Simulation summary

With DFT (r2SCAN), we obtain for Zn2PBr (I-42d) an a-axis lattice constant of 5.708 angstrom, a unit-cell edge length c of 11.51 angstrom, a theoretical density of 4.281 g/cc and a mean NN distance of 2.387 angstrom.